Computed values

crystal; symmetry; theory; result
TcI3Cl; C2/m; r2SCAN+rVV10; magnitude of ms(Tc) with SOC 1.87 μB
PaPuMoO6; P-31c; DFT-r2SCAN; "magnitude of ms(Pu) with SOC 3.81 μB; magnitude of ms(Mo) with SOC 1.35 μB; total spin magnetization with SOC 6.83 μB per formula unit"
intermetallic CoPt12Sn3; P4/mmm, no. 123; DFT-r2SCAN; magnitude of ms(Co) with SOC 2.42 μB
intermetallic VPd4Pt; P2/m, no. 10; DFT-r2SCAN; magnitude of ms(V) with SOC 1.62 μB
ordered Cs1.5K0.5NpSe3; C2/m, no. 12; r2SCAN+rVV10; magnitude of ms(Np) with SOC 2.83 μB
Yb2CrH6; Fm-3m; DFT-r2SCAN; "magnitude of ms(Yb) with SOC 0.23 μB; magnitude of ms(Cr) with SOC 1.04 μB; total spin magnetization with SOC 1.83 μB per formula unit"
manganese cobalt tin carbide (Mn2CoSnC); C2/m, no. 12; DFT-r2SCAN; "magnitude of ms(Mn) with SOC 2.90 μB; magnitude of ms(Co) with SOC 1.38 μB"
cesium yttrium plutonium sulfide (Cs2Y2PuS6); C2/m, no. 12; r2SCAN+rVV10; magnitude of ms(Pu) with SOC 3.78 μB
O2PtF6; R-3, no. 148; r2SCAN+rVV10; "magnitude of ms(Pt) with SOC 0.35 μB; magnitude of ms(O) with SOC 0.40 μB; total spin magnetization with SOC 0.43 μB per formula unit"
Cu3Te2O6Cl2; C2/m, no. 12; r2SCAN+U+rVV10; magnitude of ms(Cu) with SOC 0.69 μB
rubidium mercury plutonium oxide (Rb2HgPuO6); C2/m, no. 12; DFT-r2SCAN; "magnitude of ms(Pu) with SOC 1.05 μB; magnitude of ms(O) with SOC 0.06 μB; total spin magnetization with SOC 1.78 μB per formula unit"
intermetallic Fe2NiPt6; Fmmm, no. 69; DFT-r2SCAN; "magnitude of ms(Fe) with SOC 3.44 μB; magnitude of ms(Ni) with SOC 1.00 μB; magnitude of ms(Pt) with SOC 0.40 μB; total spin magnetization with SOC 9.98 μB per formula unit"
cesium mercury chromium bromide (CsHgCrBr6); P312, no. 149; r2SCAN+U+rVV10; magnitude of ms(Cr) with SOC 2.90 μB
tantalum vanadium indium carbide (TaV2InC2); P6_3/mmc, no. 194; DFT-r2SCAN; magnitude of ms(V) with SOC 0.60 μB
rubidium protactinium neptunium telluride (Rb2PaNpTe4); P2/m, no. 10; r2SCAN+rVV10; "magnitude of ms(Pa) with SOC 1.35 μB; magnitude of ms(Np) with SOC 3.78 μB; total spin magnetization with SOC 5.80 μB per formula unit"
SnPdRhLaSb; P4/nmm, no. 129; DFT-r2SCAN; "magnitude of ms(Rh) with SOC 0.41 μB; total spin magnetization with SOC 0.50 μB per formula unit"
Ac4CoBr5; Immm; r2SCAN+rVV10; magnitude of ms(Co) with SOC 1.06 μB
Ce5NpN6; C2/m; DFT-r2SCAN; "magnitude of ms(Ce) with SOC 0.60 μB; magnitude of ms(Np) with SOC 2.65 μB; total spin magnetization with SOC 6.61 μB per formula unit"
rubidium cerium protactinium sulfide (Rb4Ce3PaS8); R-3m, no. 166; r2SCAN+rVV10; "magnitude of ms(Ce) with SOC 1.05 μB; magnitude of ms(Pa) with SOC 1.03 μB; total spin magnetization with SOC 4.81 μB per formula unit"
actinium rhenium oxide (Ac6ReO12); R-3, no. 148; DFT-r2SCAN; "magnitude of ms(Re) with SOC 0.41 μB; total spin magnetization with SOC 0.88 μB per formula unit"
cesium plutonium oxide (Cs4PuO5); I4, no. 79; r2SCAN+U; magnitude of ms(Pu) with SOC 1.73 μB
calcium neptunium molybdenum oxide (Ca2NpMoO6); P2_1/c, no. 14; r2SCAN+U; "magnitude of ms(Np) with SOC 1.86 μB; magnitude of ms(Mo) with SOC 1.68 μB; total spin magnetization with SOC 4.88 μB per formula unit"
intermetallic V5W2Fe; I4/mmm, no. 139; DFT-r2SCAN; magnitude of ms(Fe) with SOC 2.06 μB
intermetallic EuIrGa2; Cmcm, no. 63; DFT-r2SCAN; "magnitude of ms(Eu) with SOC 6.66 μB; total spin magnetization with SOC 6.85 μB per formula unit"
Li2LaPuSe4; P2/m; r2SCAN+rVV10; magnitude of ms(Pu) with SOC 4.64 μB
intermetallic PaNiRh2; P4/mmm, no. 123; DFT-r2SCAN; "magnitude of ms(Ni) with SOC 0.30 μB; total spin magnetization with SOC 0.36 μB per formula unit"
Ti2TaCo3; Imma; DFT-r2SCAN; "magnitude of ms(Ti) with SOC 0.18 μB; magnitude of ms(Co) with SOC 1.49 μB; total spin magnetization with SOC 3.74 μB per formula unit"
rubidium osmium oxide (RbOs2O8); P-1, no. 2; r2SCAN+rVV10; "magnitude of ms(Os) with SOC 0.15 μB; total spin magnetization with SOC 0.97 μB per formula unit"
Gd3OsAl3Ge2; P-62m; DFT-r2SCAN; "magnitude of ms(Gd) with SOC 7.04 μB; total spin magnetization with SOC 21.30 μB per formula unit"
lithium plutonium vanadium fluoride (LiPuVF6); P-31c, no. 163; r2SCAN+U; "magnitude of ms(Pu) with SOC 4.29 μB; magnitude of ms(V) with SOC 2.25 μB; total spin magnetization with SOC 7.86 μB per formula unit"
rubidium cobalt iridium sulfide (RbCoIrS3); P2_1/m, no. 11; DFT-r2SCAN; magnitude of ms(Co) with SOC 2.10 μB
EuSbO2I; Cmcm, no. 63; DFT-r2SCAN; "magnitude of ms(Eu) with SOC 6.72 μB; total spin magnetization with SOC 6.98 μB per formula unit"